Formula	Case	Functional	Remark	Dissociation energy at 0 K [eV]
gas-phase dissociation Rh(hfac)(C2H4)2⁺ → Rh(hfac)(C2H4)⁺ + C2H4	hfac: hexafluoroacetylacetonato	ωB97M-V//ωB97X-D3(BJ)	not checked against measurements	1.78
the gas-phase dissociation Zr(O)H⁺ → ZrO⁺ + H	-	ωB97M-V//ωB97X-D3(BJ)	not checked against measurements	2.51
gas-phase dissociation SnH3(NMe2)⁺ → SnH3⁺ + NMe2	-	ωB97M-V//ωB97X-D3(BJ)	not checked against measurements	2.62
the gas-phase dissociation HfCl3(acac)⁻ → HfCl2(acac)⁻ + Cl	acac: acetylacetonato	ωB97M-V//ωB97X-D3(BJ)	not checked against measurements; a ground state's spin is unsure	5.30
gas-phase dissociation Sn(OMe)4⁺ → Sn(OMe)3⁺ + OCH3	-	ωB97M-V//ωB97X-D3(BJ)	not checked against measurements	1.40
dissociation of Ta(OH)⁺ into Ta⁺ and OH in the gas phase	-	ωB97M-V//ωB97X-D3(BJ)	not checked against measurements; a ground state's spin is unsure; an atom's spin-orbit lowering may be too small	5.44
the gas-phase dissociation HfCl2(OtBu)⁺ → HfCl2⁺ + OtBu	-	ωB97M-V//ωB97X-D3(BJ)	not checked against measurements	5.99
gas-phase dissociation GaEtCl⁺ → GaCl + C2H5⁺	-	ωB97M-V//ωB97X-D3(BJ)	not checked against measurements	1.78
the gas-phase dissociation RuF3⁺ → RuF2 + F⁺	-	ωB97M-V//ωB97X-D3(BJ)	not checked against measurements; a ground state's spin is unsure	9.91
gas-phase dissociation CF3Cl⁻ (much stretched) → CF2Cl + F⁻	-	ωB97M-V//ωB97X-D3(BJ)	not checked against measurements	2.31
gas-phase dissociation HfCl2(OiPr)⁻ → HfCl2⁻ + OiPr	-	ωB97M-V//ωB97X-D3(BJ)	not checked against measurements	4.87
the gas-phase dissociation BCl3(SMe2)⁻ (in loosely held pieces) → BCl3⁻ + Me2S	-	ωB97M-V//ωB97X-D3(BJ)	not checked against measurements	1.04